Computed values

PbNbO₃ (space group Pm-3m, #221), in the BaNbO₃ lattice
functional: MACE-MPA-0 (machine-learned potential)
remark: without LO-TO splitting
ω_max(Γ): 371 cm-1

ZrAlGe (space group P-62m)
functional: LDA
remark: doubtful: it includes the strain energy of another functional's geometry
heat of formation: -0.53 eV/atom

HgTl (space group Pm-3m, #221)
functional: r2SCAN
density of states within about 0.2 eV of the Fermi energy: 0.515 states/eV per atom
mean Fermi velocity ⟨vF⟩: 11.20 10⁵ m/s

Hf₂GaN (space group P6₃/mmc, #194)
functional: HISS
theoretical band gap Eg: 0.00 eV